| crystal | case | method | remark | result |
|---|---|---|---|---|
| amorphous oxide with a metal composition of In:Ga:Zn = 2:1:1 | In atom (neighbours O at 2.11, 2.17, 2.17, 2.18 and 2.21 Å; nearest metal Ga at 3.11 Å; 2.64 Å from the defect) at an O vacancy holding one H (charge 0; as H on metal; the missing O was bonded to 3 In and 1 Zn; nearest metals Ga at 1.7 Å, In at 1.8 Å, In at 2.3 Å, Zn at 2.9 Å and In at 3.6 Å) | LAK on r²SCAN geometries | not checked against measurements; a learned potential made the glass; the isotropic part lacks core polarization; this form is never the stable one in HSE06 | ¹¹⁵In isotropic hyperfine coupling constant 119 MHz; principal ¹¹⁵In hyperfine coupling constant of least magnitude 114 MHz; intermediate-magnitude principal value of the ¹¹⁵In hyperfine tensor 115 MHz; ¹¹⁵In HFCC (largest-magnitude principal component) 127 MHz |
| reaction Ir(Me-amd)(CO)2* → Ir(CH3NC(CH2)NCH3)(CO)2* + H* on Si-terminated IrSi(011) (axes b < a < c) | Me-amd: N,N'-dimethylacetamidinate | harmonic transition-state theory on RPBE//rev-vdW-DF2 | - | log₁₀ of the forward rate constant k_f (s⁻¹) at 200 °C -1.2; log₁₀ of the forward rate constant k_f (s⁻¹) at 300 °C 1.1; log₁₀ of the forward rate constant k_f (s⁻¹) at 400 °C 2.7; log10 of the reverse reaction rate per site in s⁻¹ at unit coverages and 300 °C 3.3; log10 of the reactive uptake coefficient per gas-surface collision at T = 300 °C -8.2 |
| amorphous oxide of In and Zn in the atomic ratio 1:3 | O atom (bonded to 1 In and 3 Zn; 3.77 Å from the defect) at interstitial H (charge -1; as H on metal; nearest metals Zn at 1.6 Å, Zn at 1.9 Å, In at 2.9 Å, Zn at 3.0 Å and Zn at 3.0 Å) | r2SCAN | not checked against measurements; a learned potential made the glass; usually not the lowest form at this charge; without the cell's charged background, about 0.2 eV higher per unit of positive charge; with the core hole its sign may differ | initial-state ΔBE(O 1s) vs. the O mean in the defect-free film 0.20 eV; initial-state O 1s core-level shift (CLS) from the same atom's binding energy in the pristine structure 0.08 eV |
| elementary step *SiH2Cl → *SiH2 + *Cl on tetragonal-phase MoSi2(110) with mixed Mo/Si termination | - | harmonic transition-state theory on optB88-vdW//rev-vdW-DF2 | the same calculation in rev-vdW-DF2 missed its lab check on barriers | log₁₀ of the forward rate constant k_f (s⁻¹) at 200 °C 11.4; log₁₀ of the forward rate constant k_f (s⁻¹) at 300 °C 11.6; log₁₀ of the forward rate constant k_f (s⁻¹) at 400 °C 11.7; log10 of the reverse reaction rate per site in s⁻¹ at unit coverages and 300 °C 7.0 |
| a-InGaZnO4 | O atom (bonded to 3 In and 1 Ga; 3.67 Å from the defect) at interstitial H (charge -1; as H on metal; nearest metals Ga at 1.6 Å, In at 2.5 Å, In at 2.8 Å, In at 3.1 Å and Ga at 3.2 Å) | LAK on r²SCAN geometries | such values missed their lab check; a learned potential made the glass; usually not the lowest form at this charge | NQCC C_Q for ¹⁷O 1.46 MHz |
| Si(100)-(2×1), with one H on each dimer atom | reaction Si-H* + SiH2I2 → Si-SiH2I* + HI (ligand exchange on a hydrogen-ended surface), 1.18 nm² cell | transition-state theory on r²SCAN+rVV10 | not checked against measurements | log k (base 10, s⁻¹) referenced to the adsorbed state, T = 300 °C -0.2; log k (base 10, s⁻¹) referenced to the adsorbed state, T = 400 °C 1.8 |
| surface-bound C2H5 on silicon-terminated tetragonal WSi2(112) | - | rev-vdW-DF2 | this method missed its lab check | E_f (vs. CH4(g), H2(g)) 0.16 eV |
| α-quartz SiO2(0001) with 9.7 geminal silanols per nm² | etch step (*O)SiF3 + HBr(g) → *OH + SiBrF3(g) (HBr breaking the last Si-O back bond; once the site has reacted with 1 HF), 1.44 nm² cell | r²SCAN+rVV10 | so low a frequency is only rough | TS imag. freq. (lower limit) 146 cm^-1 |
| amorphous oxide with a metal composition of In:Ga:Zn = 1:1:2 | Zn atom (with a share of the trapped electrons; neighbours O at 1.97, 2.01 and 2.11 Å; nearest metal Ga at 2.57 Å; 3.63 Å from the defect) at interstitial H (charge -1; as a hydroxyl; nearest metals Zn at 2.4 Å, Zn at 2.5 Å, In at 2.7 Å, Zn at 2.8 Å and Zn at 3.3 Å) | HSE06 on r²SCAN geometries | such values missed their lab check; a learned potential made the glass; metals trap two of the electrons, and in HSE06 such forms are almost never as stable as charge +1; includes a lasting rearrangement of the glass | ⁶⁷Zn C_Q -15.0 MHz; quadrupolar asymmetry parameter η_Q 0.87 |
| amorphous oxide with a metal composition of In:Ga:Zn = 2:2:1 | In atom (bonded to 6 O at 2.12 to 2.34 Å) (the lower in coupling of 2 such), melt-quench model no. 7, without defects | LAK on r²SCAN geometries | such values missed their lab check, which had only other elements; a learned potential made the glass | ¹¹⁵In quadrupole coupling C_Q (eQV_zz/h) 122 MHz |
| initially bare NiSi(010), in the setting Pnma, whose b is the shortest axis, after adsorbing 3.5 H per nm² | removal of one surface atom as SiH4(g), 1.13 nm² cell | RPBE//r²SCAN+rVV10 | not checked against measurements; an upper bound; the starting surface has a lower form | removal energy at the easiest site found, with any ligands taken from the surface 2.75 eV |
| I adsorbed on clean Ag(111), coverage 3.5 nm⁻² | periodic surface cell, 0.86 nm² in area | r²SCAN+rVV10 | from a provisional projection | ICOHP_avg,before of retained Ag–Ag back bonds for surface Ag that ends up bonded to 1 added I -0.62 eV; ⟨ICOHP⟩ of intact Ag–Ag backbonds, after modification, surface Ag with 1 added I -0.60 eV |